First-principles data

| crystal | symmetry | functional | result |
|---|---|---|---|
| CdSnSbP | Cc | r²SCAN+rVV10 | elastic stiffness constant C<sub>44</sub> 34.7 GPa; elastic stiffness constant C<sub>55</sub> 34.4 GPa; elastic stiffness constant C<sub>66</sub> 16.9 GPa; elastic stiffness constant C<sub>15</sub> -0.6 GPa; elastic stiffness constant C<sub>25</sub> 1.8 GPa; elastic stiffness constant C<sub>35</sub> -0.8 GPa |
| trigonal ordered Ta<sub>0.75</sub>Nb<sub>0.25</sub>Cr<sub>2</sub> | P3m1, trigonal | r²SCAN | elastic stiffness constant C<sub>11</sub> 380 GPa; elastic stiffness constant C<sub>12</sub> 196 GPa; elastic stiffness constant C<sub>13</sub> 187 GPa; elastic stiffness constant C<sub>33</sub> 400 GPa; elastic stiffness constant C<sub>44</sub> 70.1 GPa; elastic stiffness constant C<sub>14</sub> -0.2 GPa |